Calculated properties

Crystal & Symmetry & System & Functional & Remark & Result \\
\hline
B2 S6 Sr3 & C2/c & S$_{\mathrm{B}}$ & HSE & - & (+/-) transition level above the valence band 1.27 eV; (+/-) transition level below the conduction band 2.03 eV; (-/3-) transition level above the valence band 2.71 eV; (-/3-) transition level below the conduction band 0.59 eV \\
gallium nitride (GaN) & - & nearest-neighbor P$_{\mathrm{N}}$–Li$_{\mathrm{Ga}}$ pair & HSE & Li_Ga–P_N(+2) can rearrange into a lower defect; Li_Ga–P_N can rearrange into a lower defect & (2+/-) transition level above the valence band 1.34 eV; (2+/-) transition level below the conduction band 1.86 eV \\
Lu2WO6 & P212121 & interstitial H & DD-RSH-CAM & - & (+/0) donor level above the valence band 4.43 eV; (+/0) donor level below the conduction band 1.72 eV; (0/-) acceptor level above the valence band 5.92 eV; (0/-) acceptor level below the conduction band 0.23 eV \\
Ba1 Hf1 N2 & P4/nmm & O$_{\mathrm{N}}$, site 2c at 0.25 0.25 0.68 & HSE & - & (+/0) donor level above the valence band 2.29 eV; (+/0) donor level below the conduction band 0.00 eV \\
bixbyite In2O3 & Ia-3 & Mg on In's site next to Zn on In's site & r²SCAN & the host may rearrange around Mg_In–Zn_In(+1) & (+/0) donor level above the valence band 0.23 eV \\
Ba4 F17 La3 & P1 & H$_{\mathrm{i}}$ & DD-RSH-CAM & further charges may be stable & (+/-) transition level above the valence band 7.31 eV; (+/-) transition level below the conduction band 4.22 eV \\
Be1 Te4 Zn3 & P-43m & Li$_{\mathrm{Be}}$ & HSE & - & (0/-) acceptor level above the valence band 0.10 eV; (0/-) acceptor level below the conduction band 2.68 eV \\
As1 K2 Mg2 P1 & P4mm & Al$_{\mathrm{Mg}}$ & HSE & - & (+/0) donor level above the valence band 2.24 eV; (+/0) donor level below the conduction band 0.03 eV \\
AlF3 & P4/nmm & interstitial F & HSE & - & (+/0) donor level above the valence band 1.14 eV; (+/0) donor level below the conduction band 8.88 eV; (0/-) acceptor level above the valence band 3.62 eV; (0/-) acceptor level below the conduction band 6.41 eV \\
Ag2 Cd1 S4 Sn1 & Pc & Cr$_{\mathrm{Sn}}$ & HSE & - & (0/-) acceptor level above the valence band 1.12 eV; (0/-) acceptor level below the conduction band 0.46 eV \\
Sr2InNbO6 & P21/c & N on O's site, site 4e at 0.19 0.21 0.46 & HSE & further charges may be stable & (3+/2+) triple donor level above the valence band 1.51 eV; (3+/2+) triple donor level below the conduction band 3.76 eV; (2+/-) transition level above the valence band 1.83 eV; (2+/-) transition level below the conduction band 3.45 eV \\
Al4 As3 Sb1 & P-43m & O$_{\mathrm{As}}$ & r2SCAN+rVV10 with HSE06 band edges & - & (+/-) transition level above the valence band 0.72 eV; (+/-) transition level below the conduction band 0.64 eV \\
Al1 Ge1 P1 Sr2 & P2$_1$/m & Ge$_{\mathrm{P}}$ & HSE & - & (0/-) acceptor level above the valence band 0.52 eV; (0/-) acceptor level below the conduction band 0.17 eV \\
Hg1 Mg3 Te4 & P-43m & Li$_{\mathrm{Mg}}$ & r2SCAN+rVV10 with HSE06 band edges & - & (+/0) donor level above the valence band 0.30 eV; (+/0) donor level below the conduction band 1.68 eV; (0/-) acceptor level above the valence band 0.37 eV; (0/-) acceptor level below the conduction band 1.61 eV \\
Ni3 S8 Ta2 & Pbam & H$_{\mathrm{i}}$ & HSE & further charges may be stable & (+/0) donor level above the valence band 0.78 eV; (+/0) donor level below the conduction band 0.31 eV \\
scheelite-type YVO4 & I41/a & Mo on V's site & DD-RSH-CAM & - & (+/0) donor level above the valence band 3.96 eV; (+/0) donor level below the conduction band 1.75 eV \\
O6 Sn1 Ti2 & P-31m & Sn$_{\mathrm{i}}$ & HSE & further charges may be stable & (+/0) donor level above the valence band 3.47 eV; (+/0) donor level below the conduction band 0.00 eV \\
O20 Sn7 Ti3 & Cmmm & V$_{\mathrm{O}}$, site 8o at 0.2 0 0.3 & DD-RSH-CAM & further charges may be stable & (2+/0) transition level above the valence band 3.24 eV; (2+/0) transition level below the conduction band 1.86 eV \\
α-quartz-type boron arsenate & - & As$_{\mathrm{i}}$ & HSE & further charges may be stable & (3+/+) transition level above the valence band 2.66 eV; (3+/+) transition level below the conduction band 3.90 eV; (+/-) transition level above the valence band 3.43 eV; (+/-) transition level below the conduction band 3.14 eV \\
gamma-germanium nitride & Fd-3m & Ge$_{\mathrm{i}}$ & DD-RSH-CAM & further charges may be stable & (4+/2+) transition level above the valence band 1.66 eV; (4+/2+) transition level below the conduction band 2.17 eV; (2+/0) transition level above the valence band 3.11 eV; (2+/0) transition level below the conduction band 0.73 eV \\
LaBi3Se6 & P21/m & Mg on La's site & DD-RSH-CAM & - & (+/-) transition level above the valence band 0.46 eV; (+/-) transition level below the conduction band 1.12 eV \\
B-type scandium oxide & - & V$_{\mathrm{O}}$, site 4i at 0.03 0 0.66 & HSE & further charges may be stable & (2+/+) double donor level above the valence band 3.73 eV; (2+/+) double donor level below the conduction band 1.50 eV; (+/0) donor level above the valence band 4.14 eV; (+/0) donor level below the conduction band 1.09 eV \\
low quartz (silica) & - & nearest-neighbor S$_{\mathrm{O}}$–Ge$_{\mathrm{Si}}$ pair & PBE0 & the host may rearrange around Ge_Si–S_O(-2) & (-/2-) double acceptor level above the valence band 7.28 eV \\
As1 Au1 Ge1 & C2 & S$_{\mathrm{As}}$ & HSE & - & (+/0) donor level above the valence band 0.45 eV; (+/0) donor level below the conduction band 0.00 eV \\
Cd1 Hg1 Te2 & Pmn2$_1$ & V$_{\mathrm{Te}}$, site 2a at 0 0.08 0.37 & DD-RSH-CAM & further charges may be stable & (2+/0) transition level above the valence band 0.51 eV; (2+/0) transition level below the conduction band 0.48 eV \\
zinc hexafluorostannate (ZnSnF$_6$) & R-3 & F$_{\mathrm{i}}$ & r2SCAN with HSE06 band edges & - & (+/0) donor level above the valence band 1.16 eV; (+/0) donor level below the conduction band 5.20 eV; (0/-) acceptor level above the valence band 2.39 eV; (0/-) acceptor level below the conduction band 3.97 eV \\
defect chalcopyrite zinc gallium telluride & I-4 & Ga$_{\mathrm{i}}$ & HSE & - & (3+/+) transition level above the valence band 0.75 eV; (3+/+) transition level below the conduction band 1.05 eV; (+/-) transition level above the valence band 1.65 eV; (+/-) transition level below the conduction band 0.15 eV \\
O5 Sn2 Zn1 & Cmcm & V$_{\mathrm{Zn}}$ & HSE & further charges may be stable & (2+/0) transition level above the valence band 0.40 eV; (2+/0) transition level below the conduction band 2.34 eV; (0/2-) transition level above the valence band 1.67 eV; (0/2-) transition level below the conduction band 1.07 eV \\
N5 Si3 Y1 & P2$_1$2$_1$2$_1$ & vanadium-on-Y substitution & HSE & - & (2+/+) double donor level above the valence band 0.47 eV; (2+/+) double donor level below the conduction band 4.67 eV; (+/0) donor level above the valence band 0.74 eV; (+/0) donor level below the conduction band 4.40 eV; (0/-) acceptor level above the valence band 2.40 eV; (0/-) acceptor level below the conduction band 2.74 eV \\
barium orthotitanate (Ba$_2$TiO$_4$) & P2$_1$/c & O$_{\mathrm{i}}$ & r2SCAN with HSE06 band edges & further charges may be stable & (2+/+) double donor level above the valence band 0.20 eV; (2+/+) double donor level below the conduction band 5.54 eV; (+/0) donor level above the valence band 0.80 eV; (+/0) donor level below the conduction band 4.93 eV; (0/2-) transition level above the valence band 2.49 eV; (0/2-) transition level below the conduction band 3.25 eV \\
Sr3Al3Ge2SbO14 & P321 & Si on Sb's site & DD-RSH-CAM & - & (0/-) acceptor level above the valence band 3.21 eV; (0/-) acceptor level below the conduction band 4.38 eV \\
high-pressure clinoenstatite (magnesium metasilicate) & - & Si$_{\mathrm{i}}$ & DD-RSH-CAM & - & (0/-) acceptor level above the valence band 6.68 eV; (0/-) acceptor level below the conduction band 2.31 eV; (-/2-) double acceptor level above the valence band 7.70 eV; (-/2-) double acceptor level below the conduction band 1.29 eV \\